optB88-vdW run on Ni3CdGe4O8 in Pm (remark: not the ground state; doubtful: it includes the strain energy of another functional's geometry) finished: heat of formation = -0.99 eV/atom
PBE+D3(BJ) run on InGa5Se6 in Cm finished: heat of formation = -0.54 eV/atom